Simulation summary

Q: What does PBEsol ΔSCF on r2SCAN+rVV10 geometries give for a surface Zn atom (bonded to 3 O, and to Cl of the adsorbate; 1.6 Å below the adsorbate-free surface's top heavy atom; one of 2 alike) beside reacted MoO2Cl2 (split into ClMoO2 (on Ga and O) and Cl (on Zn)) on clean a-InGaZnO₄ slab (areal coverage of 0.86 per square nanometer) (remark: its lab check passed, but had no case like this; one small patch, and a learned potential made the glass; its calibration, in a metal, may not carry over; other products may be lower)?
A: The E_B(Zn 2p3/2) (adsorbate-free surface E_vac = 0, calibrated to one experimental line) is 1027.25 eV.

Q: What does HSE06 ΔSCF on r2SCAN+rVV10 geometries give for a Zn atom (bonded to 2 C, and to O of the surface) of intact adsorbed ZnEt2 on bare, unpassivated (100) MgO (areal coverage of 0.71 per square nanometer) (remark: its lab check passed, but had no case like this; its calibration, in a metal, may not carry over)?
A: The E_B(Zn 2p3/2) (adsorbate-free surface E_vac = 0, calibrated to one experimental line) is 1026.19 eV.

Task: estimate the r2SCAN ΔSCF on r2SCAN+rVV10 geometries result for a surface Zn atom (bonded to 4 O; 1.2 Å below the adsorbate-free surface's top heavy atom; one of 3 alike) beside the adsorbed product of the step O-H* + InMe3 → O-InMe2* + CH4 on hydroxyl-covered wurtzite-type ZnO(0001) bearing 5.6 bridge-bonded OH groups per square nanometer (areal coverage of 0.92 per square nanometer) (remark: its lab check passed, but had no case like this; the slab has an unscreened polarization field; the slab's own field lowers the top's lines by roughly 0.2 eV against the substrate's; its calibration, in a metal, may not carry over; the product may have lower forms).
Answer: E_B(Zn 2p3/2) (adsorbate-free surface E_vac = 0, calibrated to one experimental line) 1024.66 eV

Q: What does HSE06 ΔSCF on r2SCAN+rVV10 geometries give for a Zn atom (in CH3Zn; bonded to C, and to 2 O of the surface) of reacted ZnMe2 (split into CH3Zn (on O) and CH3 (on Al)) on bare α-Al2O3(0001) (coverage 0.73 per nm²) (remark: its lab check passed, but had no case like this; its calibration, in a metal, may not carry over; other products may be lower)?
A: The E_B(Zn 2p3/2) (adsorbate-free surface E_vac = 0, calibrated to one experimental line) is 1026.48 eV.